DFT results

According to PET-OMat-S (machine-learned potential), Pt₂NiAl₃ [R3m] has a formation energy of -0.67 eV/atom.
According to PET-OMat-S (machine-learned potential), Y₂Cu₂Se [P6̄m2] has a lowest optical phonon at the zone centre (negative if imaginary) of 76.81 cm⁻¹.